Calculated properties

crystal & space group & method & reflectance at a wavelength of 450 nm [%] & reflectance at a wavelength of 550 nm [%] & reflectance at a wavelength of 633 nm [%] & reflectance at a wavelength of 650 nm [%] \\
\hline
SrSiH & R$\bar{3}$m & DFT (r2SCAN) & 29 & 32 & 30 & 30 \\
Y$_5$RuPt$_2$ & Pbam & DFT (r2SCAN) & 47 & 48 & 50 & 51 \\